First-principles data

Calculations on a Sb-for-Al substitution in cubic ordered Ga₀.₈₇₅Al₀.₁₂₅As (space group F4̄3m, #216) (chemically ordered alloy) with HSE06 hybrid DFT yield a closest antimony–arsenic distance, charge state +2 of 2.59 Å, an off-center displacement of Sb (charge state +2) of 0.03 Å, a closest antimony–arsenic distance, charge state 0 of 2.67 Å and an off-center displacement of Sb (charge state 0) of 0.50 Å.